Computed values

Within DFT (r2SCAN), AgCdLiO2 (P3m1) is found to have a formation energy of -0.96 eV per atom.

La2NiPtSi2 (Pc) was studied in MACE-MPA-0 (machine-learned potential), where its formation energy equals -0.94 eV per atom.

SrPtZn2 (R-3m) was studied in DFT (PBEsol), where its formation energy equals -0.51 eV per atom.

NbSiTi (I4/mmm) was studied in DFT (PBEsol), where its formation energy equals -0.68 eV per atom.

AsI5Pb4 (C2/m) was studied in PET-OMat-S (machine-learned potential), where its formation energy equals -0.60 eV per atom.

Within MACE-MPA-0 (machine-learned potential), GeTi (Cmcm) is found to have a formation energy of -0.60 eV per atom.

Within DFT (r2SCAN), CoSn2 (cobalt distannide) (I4/mcm) is found to have a formation energy of 0.11 eV per atom.

GaAlAs2 (P21/m) was studied in r2SCAN-L, where its formation energy equals -0.31 eV per atom.

Within hybrid DFT (HSE06), AlF5Li2 (P4/mmm) is found to have a formation energy of -3.14 eV per atom.

Cd2S7Zn5 (R3m) was studied in DFT (PBEsol), where its formation energy equals -0.75 eV per atom.

Mg2PdPt (P4/mmm) was studied in r2SCAN+rVV10, where its formation energy equals -0.82 eV per atom.

AsBrCl2 (P1) was studied in DFT (r2SCAN) (remark: doubtful: it includes the strain energy of another functional's geometry), where its formation energy equals -0.75 eV per atom.